DFT results

Mn(NH2SO3)2·4H2O (space group P21/c) was studied in r²SCAN+U+rVV10, where its modulus of the manganese nuclear quadrupole coupling e²Qq/h equals 19.1 MHz, its highest NQR transition frequency for Mn equals 5.06 MHz, its electric field gradient Vzz at S equals 2.40 ×10²¹ V/m², its EFG asymmetry parameter η at the S site equals 0.73, its modulus of the sulfur nuclear quadrupole coupling e²Qq/h equals 4.03 MHz and its highest NQR transition frequency for S equals 2.18 MHz.

Within r2SCAN, monoclinic CsBaC2O6 (space group C2/c) is found to have a modulus of the barium nuclear quadrupole coupling e²Qq/h of 7.67 MHz, a highest NQR transition frequency for Ba of 3.84 MHz, an electric field gradient Vzz at C of 2.98 ×10²¹ V/m² and an EFG asymmetry parameter η at the C site of 0.09.

Within r2SCAN, tetragonal PdRuLaGe2 (space group I-4m2) is found to have a modulus of the ruthenium nuclear quadrupole coupling e²Qq/h of 59.6 MHz, a highest NQR transition frequency for Ru of 17.9 MHz, an electric field gradient Vzz at Pd of 0.05 ×10²¹ V/m², an EFG asymmetry parameter η at the Pd site of 0.00, a modulus of the palladium nuclear quadrupole coupling e²Qq/h of 0.727 MHz and a highest NQR transition frequency for Pd of 0.218 MHz.

Within r2SCAN, CaHfCu10 (space group Pmmm) is found to have a modulus of the hafnium nuclear quadrupole coupling e²Qq/h of 1614 MHz and a highest NQR transition frequency for Hf of 342 MHz.